DFT results

- adsorbate-free TiN(100) paired with non-crystalline SiO2 bearing 4.1 OH per square nanometre, initial uptake of MoCl5 after the inhibitor butyl(dimethylamino)dimethylsilane (100 Pa; a full layer wherever it stays), p_precursor = 10 Pa: transition-state theory on rev-vdW-DF2//r2SCAN+rVV10 (no better than guessing on published processes) (remark: this method missed its lab check on sticking probabilities; first steps on ideal surfaces, not a film's selectivity; one patch of a glass that a learned potential made; the slab has a lower form; this approach missed its lab check on selectivity; uptake on SiO2 is rough; uptake on TiN(100) may be too high) decades of uptake selectivity, TiN(100) over SiO2, at 250 °C 11.2, decades of uptake selectivity, TiN(100) over SiO2, at 400 °C 9.7